| Formula | Symmetry | Case | Theory | mh* (harmonic average over directions) [m_0] |
|---|---|---|---|---|
| MgZnPI | P3m1, #156 | at p = 2 GPa | PBE+D3 | 0.535 |